Calculated properties

## TaS (tantalum monosulfide) [P6₃/mmc]
r²SCAN results
wavenumber of the lowest-lying optical phonon at the Brillouin zone centre (negative if imaginary): 101.6 cm^-1

## Ba1 Ca1 F4 [Cmcm]
r2SCAN+D3(BJ) results
relative permittivity ε_r (electronic contribution, averaged over directions): 2.119
long-wavelength refractive index n_∞ averaged over polarisation directions: 1.456